Simulation summary

* free-standing brookite TiO2(100) slab with 6 cation layers, indexed using lattice parameters 9.2, 5.4 and 5.1 Å, applied biaxial strain of -2%, nothing adsorbed: r2SCAN on r2SCAN+rVV10 geometries (remark: not checked against measurements) surface energy σ (mean of both faces, relative to the equally strained crystal) 1.31 J m⁻², magnitude of the vacuum-level step across the film 0.00 eV
* unsupported (111) nanosheet comprising 8 cationic layers of orthorhombic Pbcn-HfO2, 4.9 x 5.7 x 5.2 Å reference cell for hkl, uncovered surfaces: r2SCAN on r2SCAN+rVV10 geometries (remark: not checked against measurements) surface energy σ (mean of both faces) 1.49 J m⁻², total energy relative to the bulk m-phase (P21/c) 371.8 meV per cation, parent-crystal ΔE vs. bulk monoclinic (P21/c) 92.7 meV per cation, magnitude of the vacuum-level step across the film 0.00 eV
* freestanding (-101)-oriented monoclinic Hf0.5Zr0.5O2 (P21/c) thin film with a thickness of 8 cation layers, cations ordered in alternating Hf and Zr planes, 1 H2O per surface, in-plane cell area 35 Å²: LDA on r2SCAN+rVV10 geometries (remark: the same calculation in r2SCAN+rVV10 missed its lab check) surface energy σ (mean of both faces, relative to the crystal and free H2O at 0 K) 0.76 J m⁻², mean H2O uptake energy per molecule, relative to the adsorbate-free film (negative if downhill) -1.780 eV
* a free-standing (112) film of 10 cation layers cut from tetragonal (P42/nmc) ZrO2, indexed on a 3.6 × 3.6 × 5.2 Å cell, bare: one-shot HSE06 on r2SCAN+rVV10 orbitals and geometries (remark: not checked against measurements) surface energy σ (mean of both faces) 1.53 J m⁻², total energy relative to the bulk m-phase (P21/c) 450.8 meV per cation, parent-crystal ΔE vs. bulk monoclinic (P21/c) 96.6 meV per cation
* TiSi (010) (Pnma), axes: 6.5 × 3.6 × 5.0 Å: optB88-vdW//rev-vdW-DF2 (remark: not checked against measurements) surface energy σ 2.01 J m⁻²
* Ir (335) (Fm-3m), stepped surface with (111) terraces, unreconstructed: PBEsol (remark: not checked against measurements) surface energy σ 3.06 J m⁻²
* Rh2Si (Pnma), (101) surface, outer planes as cut: Rh/Si/Si/Rh at depths of 0.0/0.2/1.3/1.5 Å, axes: 5.5 × 3.9 × 7.4 Å: RPBE//rev-vdW-DF2 (remark: not checked against measurements) surface energy σ (at mid-range chemical potentials) 2.00 J m⁻²
* unsupported (10-10) slab of corundum-type α-Al2O3 (space group R-3c) containing 12 cation layers, 4.8 x 4.8 x 13.0 Å reference cell for hkl, uncovered surfaces: r2SCAN on r2SCAN+rVV10 geometries (remark: not checked against measurements) surface energy σ (mean of both faces) 2.40 J m⁻², energy relative to the bulk α (corundum, R-3c) phase 384.3 meV per cation, magnitude of the vacuum-level step across the film 0.00 eV